Computed values

Pd7AuIn4 in Cm (middle pair) was studied in DFT (PBEsol) (remark: doubtful: the reference from which the result counts may be unsound), where its pair binding energy (negative = bound) equals 0.063 eV.
Within hybrid DFT (HSE06), AgIn4 (110) in I4/mmm, #139 (7.0 Å thick film) is found to have a calculated Eg of 0.00 eV.
Within hybrid DFT (HSE06), Hf at the Mo position (Hf_Mo) in MoNTa in P4/nmm, #129 (substituted fraction x = 1/8) is found to have a substitution energy E_sub of 0.72 eV.
Within DFT (PBEsol), Zr3O2 in R-3c (remark: without LO-TO splitting) is found to have a top zone-centre optical mode of 478 1/cm.
A neutral Ga vacancy (V_Ga) (site 1 of 6) in ordered Ga1.5Al0.5NSb in P1, #1 (32-atom supercell) was studied in r2SCAN+SOC, where its DOS near EF (about ±0.4 eV) equals 0.182 states/eV per atom.
The (10-10) surface of PbSnSSe in R-3m (3.6 Å film) was studied in DFT (r2SCAN), where its CBM depth below vacuum equals 3.77 eV.
Within DFT (r2SCAN), Ta5Ni8 in R-3m is found to have a DOS near EF (about ±0.4 eV) of 0.760 states/eV per atom.
FrCrSe2 in R3m was studied in HSE12s, where its direction-averaged hole mass mh (harmonic mean) equals 0.507 m_0 and its max. atomic spin moment ms equals 3.318 μB.
Within optB88-vdW, Zn at the Ag position (Zn_Ag) in Ag2Au10Ca in P-1, #2 (substituted fraction x = 1/4) is found to have a DOS near EF (about ±0.4 eV) of 0.276 states/eV per atom.
Within DFT (PBEsol), Co2La in P6/mmm, #191 is found to have a net spin moment of 0.44 μB per atom.
Within TM, D022-Ni3Ti (100) (7.1 Å thick film) is found to have a DOS near EF (about ±0.2 eV) of 0.919 states/eV per atom.
The (110) surface of Y2PdGe in Amm2 (11.5 Å film) was studied in hybrid DFT (HSE06), where its calculated Eg equals 0.00 eV.
Within DFT-LDA, Sb at the Ge position (Sb_Ge) in C5Ge2Si7 in Imm2, #44 (substituted fraction x = 1/4) (remark: doubtful: it includes the strain energy of another functional's geometry) is found to have a substitution energy E_sub of 1.27 eV.
Mg at the In position (Mg_In) (2-fold site) in Bi2In2Sn in C2/m, #12 (substituted fraction x = 1/12) was studied in DFT (r2SCAN) (remark: doubtful), where its DOS near EF (about ±0.4 eV) equals 0.462 states/eV per atom.
Within HISS, Al12Si (001) in Im-3, #204 (11.4 Å thick film) is found to have a calculated Eg of 0.00 eV.
Within DFT (r2SCAN), Pb at the In position (Pb_In) (6-fold site) in In3Pd2 in P-3m1, #164 (x_Pb = 3.7%) is found to have a change in cell volume per atom of 0.792 %.
Within hybrid DFT (HSE06), CaNa2O7P2 in P-1, #2 is found to have a calculated maximum bandgap in the neighbourhood of the Fermi energy of 6.874 eV and a calculated E_gap (HOMO-LUMO) of 6.874 eV.
Within DFT-LDA, Sb at the As position (Sb_As) in AsGa4N2P in Amm2, #38 (substituted fraction x = 1/6) is found to have a calculated E_gap (HOMO-LUMO) of 0.000 eV.
Mg at the Ti position (Mg_Ti) in GaIr4TiZn2 in P4/mmm, #123 (substituted fraction x = 1/4) was studied in DFT (r2SCAN), where its lattice parameter along the a axis equals 4.270 Å, its c equals 6.066 Å, its doped-site bond distance d_avg, averaged over the 8 nearest neighbours equals 2.665 Å and its change in cell volume per atom equals 0.041 %.
The (11-20) surface of Nb4AlSiC2 in P-6m2 (6.3 Å film) was studied in HISS, where its DOS near EF (about ±0.2 eV) equals 0.336 states/eV per atom.
An atomically thin sheet of ordered In0.5Ga0.5S0.5Te0.5 in R3m, #160 (1 layer thick) was studied in HSE06+D3 (remark: doubtful), where its CBM depth below vacuum equals 4.09 eV.
Within SevenNet-l3i5 (machine-learned potential), the (110) surface of TaSi2C3 in Cmc21 (14.7 Å film) is found to have a surface energy γ of 2.14 J/m².
ordered AlGaSe2Te0.5S0.5 in P1, #1 was studied in GW (G0W0@r2SCAN), where its calculated Eg equals 3.32 eV.
AuCuZr in P-6m2, #187 was studied in hybrid DFT (HSE06), where its DOS near EF (about ±0.4 eV) equals 0.510 states/eV per atom.
A (110) film of TiNbMnRu (about 9 Å thick, with Re for the outermost Mn) was studied in rev-vdW-DF2, where its work function Φ equals 4.91 eV.
Ga2InS4 in Pm, #6 was studied in r2SCAN+D3(BJ), where its formation energy from the elements equals -0.72 eV atom⁻¹.
The neutral O interstitial (O_i) in BNi2RhSc in P4/mmm, #123 (30-atom supercell, referenced to the pure elements) was studied in DFT (PBEsol), where its formation enthalpy equals -2.79 eV.
hexagonal GaInO3 in P6_3/mmc, #194 was studied in HSEsol, where its calculated maximum bandgap in the neighbourhood of the Fermi energy equals 3.410 eV and its calculated E_gap (HOMO-LUMO) equals 3.410 eV. Measurements on GaInO3 (β-Ga2O3 type, C2/m) find a band gap of 3.3 eV (approximate).
Ba4ClSbTe2 (100) in I4/mmm, #139 (3.4 Å thick film) was studied in DFT (r2SCAN), where its CBM depth below vacuum equals 1.82 eV.
Cd at the Al position (Cd_Al) (4-fold site) in Al4Ba7Ge9 in Fmm2, #42 (substituted fraction x = 1/8) was studied in HSE12s, where its DOS near EF (about ±0.4 eV) equals 0.271 states/eV per atom.
S substituting for F (7-fold site) in SrAg6F8 in R-3 (1 in 16) was studied in HSE12s, where its net spin magnetic moment per cell equals 1 μB.
A neutral Y-on-Al antisite (5-fold site) in Y2PdAuAl4 in Amm2 (32-atom cell) was studied in HISS, where its DOS near EF (about ±0.4 eV) equals 0.237 states/eV per atom.